Simulation summary

formula & case & method & remark & C_Q(¹⁷O) [MHz] \\
\hline
amorphous In-Ga-Zn-O (In:Ga:Zn = 2:1:2) & O atom (bonded to 3 In; 3.40 Å from the defect) at an O vacancy holding one H (charge +1; as H on metal; the missing O was bonded to 3 In and 1 Ga; nearest metals Ga at 1.9 Å, In at 2.2 Å, In at 2.4 Å, In at 2.5 Å and Ga at 3.4 Å) & LAK on r2SCAN geometries & such values missed their lab check; a learned potential made the glass & 5.11 \\